{"formula": "Ta3WC4", "sg": "No. 12", "case": "C2/m ordering, 46% unlike pairs", "xc": "DFT (LDA)", "density ρ [g cm⁻³]": 15.23, "avg. NN distance rNN [Å]": 2.164, "a [Å]": 10.75, "unit-cell parameter b [Å]": 6.222, "c-axis lattice parameter [Å]": 5.362, "conventional unit cell angle β [degrees]": 109.6}
{"formula": "ordered Hf0.25Zr0.75Se2", "sg": "No. 15", "xc": "DFT-PBE", "theoretical bandgap [eV]": 0.70}
{"formula": "Ga4Te2SeS", "sg": "P3m1", "xc": "DFT (LDA)", "remark": "doubtful: the gap is so narrow that the bands may be inverted", "me* [m_0]": 0.12}
{"formula": "NaAgSe", "sg": "No. 129", "case": "(001)-plane biaxial strain: -0.75%", "xc": "PBE+D3(BJ)", "energy difference ΔE with respect to the unstrained lattice [meV/atom]": 0.568, "direction-averaged in-plane stress σip (positive for tension) [GPa]": -0.559}